First-principles data

Formula, Symmetry, System, experiment, Theory, Result
WTe2, -, sheet, -, PBEsol, length of lattice vector a 3.487 Å; mean distance to the closest neighbouring atom 2.708 Å; thickness d from the bottommost to the topmost atom 3.622 Å; average distance between W and its 6 nearest neighbours 2.708 Å
ordered InP0.5As0.5, "P3m1, No. 156", "Ge-on-P substitution (Ge_P), 11.1% Ge doping", -, PBE, length of lattice vector a 4.292 Å; unit cell dimension c 7.057 Å; ⟨d⟩ from the doped site to its 4 NNs 2.627 Å; ΔV/V (per-atom volumes) 0.524 %
HgGeSb2, "R3m, No. 160", -, -, PBEsol, length of lattice vector a 4.495 Å; unit cell dimension c 21.67 Å
MgCdZnO3, "P3m1, No. 156", "Fe-on-Zn substitution (Fe_Zn), 1-in-4 replacement", -, PBE, length of lattice vector a 3.144 Å; unit cell dimension c 7.824 Å; ⟨d⟩ from the doped site to its 6 NNs 2.165 Å; ΔV/V (per-atom volumes) 0.429 %
Rh2Sn, Pnma, "Ga substituting for Sn, 1 in 8", -, PBEsol, length of lattice vector a 5.485 Å; lattice constant b 4.179 Å; unit cell dimension c 7.986 Å; ⟨d⟩ from the doped site to its 10 NNs 2.667 Å; ΔV/V (per-atom volumes) -1.520 %
A15 niobium stannide, "Pm-3n, No. 223", -, "a = 5.292 Å (β-W type, sintered at 1000 C)", PBEsol, length of lattice vector a 5.259 Å
Fe2CoO3, "I4/mmm, No. 139", -, -, PBEsol, length of lattice vector a 2.997 Å; unit cell dimension c 12.64 Å; calculated density 6.397 g/cm3; mean distance to the closest neighbouring atom 2.085 Å; separation of the closest pair of atoms 2.050 Å
Bi2Te3, R-3m, -, "a = 4.383, c = 30.487 Å (tellurobismuthite, hexagonal axes), density 7.5 g/cm³ (solid at its melting point)", PBE+D3(BJ), length of lattice vector a 4.380 Å; unit cell dimension c 30.18 Å; calculated density 7.956 g/cm3; mean distance to the closest neighbouring atom 3.100 Å; mean interlayer distance 10.06 Å